First-principles data

formula	space group	case	functional	result
GaMo2C MAX phase	-	-	PBEsol+DMFT	largest lasting moment of a d shell in the paramagnet 0.116 μB; largest instantaneous moment of a d shell 1.754 μB
Ca2MnO3	P-3m1	Bi substituting for Mn, 1 in 4	PBEsol+DMFT	largest lasting moment of a d shell in the paramagnet 4.865 μB; largest instantaneous moment of a d shell 4.879 μB
tetragonal AlCoGe	P4/nmm, #129	(100) surface, 9.7 Å film	PBEsol+DMFT	largest lasting moment of a d shell in the paramagnet 0.195 μB; largest instantaneous moment of a d shell 1.362 μB; mass enhancement of the quasiparticles 1.315
cubic Fe4HfMg	F-43m, #216	-	PBEsol+DMFT	largest lasting moment of a d shell in the paramagnet 1.007 μB; largest instantaneous moment of a d shell 2.000 μB
orthorhombic VMgO3	Cmcm, #63	-	PBEsol+DMFT	largest lasting moment of a d shell in the paramagnet 1.013 μB; largest instantaneous moment of a d shell 1.586 μB
inverse Heusler CoFe2Ge	-	-	PBEsol+DMFT	largest lasting moment of a d shell in the paramagnet 2.460 μB; largest instantaneous moment of a d shell 2.684 μB
tetragonal spinel Rh2NiO4	-	-	PBEsol+DMFT	largest lasting moment of a d shell in the paramagnet 1.924 μB; largest instantaneous moment of a d shell 1.958 μB
AlB2-type MnB2	P6/mmm, #191	Se-for-B substitution, 1 in 16	PBEsol+DMFT	largest lasting moment of a d shell in the paramagnet 2.491 μB; largest instantaneous moment of a d shell 2.985 μB
tetragonal Al5Ni2Co2Rh	P4/mmm, #123	-	PBEsol+DMFT	largest lasting moment of a d shell in the paramagnet 0.205 μB; largest instantaneous moment of a d shell 1.329 μB; mass enhancement of the quasiparticles 1.331
monoclinic Ga2Co4Ca3	C2/m, #12	-	PBEsol+DMFT	largest lasting moment of a d shell in the paramagnet 0.545 μB; largest instantaneous moment of a d shell 1.449 μB; mass enhancement of the quasiparticles 1.999
orthorhombic CrMo2WC4	Pmm2, #25	-	PBEsol+DMFT	largest lasting moment of a d shell in the paramagnet 0.032 μB; largest instantaneous moment of a d shell 1.849 μB; mass enhancement of the quasiparticles 1.085
tetragonal PtNiTa2Si2	P-4m2, #115	-	PBEsol+DMFT	largest lasting moment of a d shell in the paramagnet 0.059 μB; largest instantaneous moment of a d shell 1.038 μB; mass enhancement of the quasiparticles 1.031
hexagonal Ni2PTe2	P6_3/mmc, #194	Fe-for-Ni substitution, 1 in 12	PBEsol+DMFT	largest lasting moment of a d shell in the paramagnet 0.250 μB; largest instantaneous moment of a d shell 1.639 μB
Ir5Cr	-	slab model of the (10-10) surface, about 12 Å thick ({11-20} on the underlying hexagonal axes), with Co for the outermost Ir	PBEsol+DMFT	largest lasting moment of a d shell in the paramagnet 1.373 μB; largest instantaneous moment of a d shell 2.409 μB; mass enhancement of the quasiparticles 2.877
cubic Co16Ti15Lu	Fm-3m, #225	-	PBEsol+DMFT	largest lasting moment of a d shell in the paramagnet 0.507 μB; largest instantaneous moment of a d shell 1.623 μB
orthorhombic Ru2ScCP	Cmcm, #63	-	PBEsol+DMFT	largest lasting moment of a d shell in the paramagnet 0.062 μB; largest instantaneous moment of a d shell 1.481 μB; mass enhancement of the quasiparticles 1.081